Calculations on ordered In0.5Al0.5As (Pca2_1, #29) with DFT-HSE06 yield a theoretical electronic band gap of 1.6 eV.
Calculations on ordered In0.5Al0.5Sb0.25As0.75 (C2, #5) with DFT-HSE06 yield a theoretical electronic band gap of 1.3 eV.